Computed values

We ran GLLB-SC on HgHI (space group P1) (remark: doubtful) and found that its m<sub>h</sub>* (harmonic average over directions) is 3.700 m_0.
We ran mTASK on an atomically thin sheet of ZrTi<sub>2</sub>SnSe<sub>8</sub> and found that its electron affinity is 5.37 eV.
We ran DFT (PBEsol) on Hg7ZnAsTe7 (space group Cm) (middle pair) and found that its calculated occupied-unoccupied gap is 0.000 eV.
When ferrous pseudobrookite (FeTi<sub>2</sub>O<sub>5</sub>) is calculated with r2SCAN+rVV10, the calculated electronic band gap is 0.50 eV.
When ScPdAuAg (space group I-4m2) is calculated with DFT (PBEsol), the Debye temperature from elastic constants is 291.8 K.
We ran r2SCAN+D3(BJ)-ATM on Se-site P (PSe) (site 1 of 6) in NbMo<sub>3</sub>Se<sub>6</sub>Te<sub>2</sub> (space group P1) (1 in 12) (remark: doubtful: it includes the strain energy of another functional's geometry) and found that its substitution energy E<sub>sub</sub> is 1.18 eV.
We ran DFT-LDA on the (101) surface of TiVAs (space group P4/nmm) (9.5 Å film) and found that its DOS within ~0.2 eV of E<sub>F</sub> is 1.017 states/eV per atom.
When Mg<sub>2</sub>NbAs<sub>3</sub> (space group Cmc2<sub>1</sub>) is calculated with DFT-LDA, the power reflection coefficient at 589 nm is 45.98 %, the refractive index n (λ = 589 nm) is 2.917, the extinction coefficient κ (λ = 589 nm) is 2.502, the refractive index n (λ = 193 nm) is 1.257 and the extinction coefficient κ (λ = 193 nm) is 2.248.
We ran r2SCAN+rVV10 on Te-site Sb (SbTe) in Pb<sub>3</sub>S<sub>2</sub>Te (space group P-1) (1 in 4) and found that its calculated largest energy gap near the Fermi level is 0.676 eV and its calculated occupied-unoccupied gap is 0.000 eV.
We ran r2SCAN meta-GGA on ScNiF<sub>5</sub> (space group C2/c) (remark: not the ground state) and found that its a-axis lattice constant is 8.567 Å, its lattice parameter b is 6.357 Å and its length of lattice vector c is 7.165 Å.
We ran r2SCAN meta-GGA on the (001) surface of MoAl2 (space group Cmcm) (5.5 Å film) and found that its mean NN distance is 2.606 Å, its film thickness measured between the outermost atomic centers is 3.742 Å and its minimum nearest-neighbour distance is 2.574 Å.
We ran r2SCAN+D3(BJ) on a neutral S vacancy (site 2 of 3) in ZrSnS3Te (space group P3m1) (24-atom cell, from the pure elements) and found that its formation energy E<sub>f</sub> is 2.07 eV.
We ran r2SCAN meta-GGA on Pt<sub>4</sub>Cu<sub>5</sub> (space group I4/mmm) and found that its ρ<sub>calc</sub> is 15.09 g/cm³, its mean NN distance is 2.624 Å, its a-axis lattice constant is 8.076 Å, its length of lattice vector c is 3.706 Å and its average distance between Pt and its 12 nearest neighbours is 2.678 Å.
We ran HSE06+D3 on an atomically thin sheet of In<sub>2</sub>TeSe (space group Cm) (4 layers) (remark: doubtful) and found that its electron affinity is 4.05 eV.
When a thin (100)-oriented layer of ScZr<sub>2</sub>Co (about 9 Å thick (on the ordered crystal's own axes), with Ni for the outermost Co) is calculated with r2SCAN meta-GGA, the DOS within ~0.2 eV of E<sub>F</sub> is 1.225 states/eV per atom.
We ran DFT (PBEsol) on LaZn<sub>3</sub>Al (space group I4mm) and found that its lowest optical-branch frequency at the BZ center (negative for an imaginary mode) is 66.63 cm^-1.